Calculated properties

Q: What does TASK give for H interstitial close to the Ge(111)/GeO2 interface (2.9 Å into the Ge from interface 1, bonded to 1 Ge at charge +1, bonded to 1 Ge at charge -1) (remark: one site in one model; a metastable level in HSE06; its depth differs with its charge; the same calculation in HSE06 missed its lab check)?
A: The (+1/-1) charge transition level above the Ge VBM is 0.08 eV.